We ran r2SCAN+U on CuZnMnGaO4 in I-4 and found that its bulk elastic modulus is 134 GPa.
We ran r2SCAN meta-GGA on the (10-12) face of Zr2NiAs2 in #194 (spin-unpolarized) and found that its E_surf is 1.47 J/m².
When the (11-22) face of Sc2MnCo3 in #194 is calculated with r2SCAN+rVV10, the E_surf is 2.21 J/m².
When Zn2InCrS5 in #98 is calculated with r2SCAN+rVV10, the average volume per atom is 19.7 A^3/atom.
We ran r2SCAN meta-GGA on Hf4PtSi5 in #8 and found that its ΔHf is -0.78 eV/atom.
We ran r2SCAN+rVV10 on CuBi3 in P-3 and found that its mass per unit volume is 9.77 g/cm3, its signed distance to the hull of all other phases (positive above) is 95 meV atom⁻¹, its cohesive energy is 2.85 eV/atom and its density of states at the Fermi level is 0.33 per eV per atom.
When Cs2Ag2PaTe4 in #21 is calculated with the RPA on the spins' coupling (on r2SCAN+U's orbitals) (remark: too small to rank the orders), the E_AFM − EFM (RPA) is 0.0 meV per magnetic atom.
When NiCoGeO4 in #74 is calculated with r2SCAN+U, the mass per unit volume is 5.93 g/cm3 and the signed distance to the hull of all other phases (positive above) is 19 meV atom⁻¹.